First-principles data

## In2Ga2Te5Se in Cm
PBEsol+D3(BJ) results
remark: doubtful: it includes the strain energy of another functional's geometry
ΔE_mix vs. Cmc21 InGaSe3 and Cmc21 InGaTe3: 15.72 meV/atom

## Ga2In2TeSe5 in Cm
PBEsol+D3(BJ) results
remark: doubtful: it includes the strain energy of another functional's geometry
ΔE_mix vs. Cmc21 InGaSe3 and Cmc21 InGaTe3: 2.737 meV/atom